formula; case; method; remark; indium-115 quadrupolar coupling C_Q [MHz]; electric field gradient asymmetry parameter
amorphous phase of InGaZnO4 (3 K/ps quench); "In atom (bonded to 6 O; 2.64 Å from the defect) at interstitial H (charge +1; as a hydroxyl; nearest metals Zn at 2.4 Å, Zn at 2.4 Å, In at 2.6 Å, Zn at 2.7 Å and In at 2.9 Å)"; r²SCAN; "such values missed their lab check, which had only other elements; a learned potential made the glass"; -162; 0.83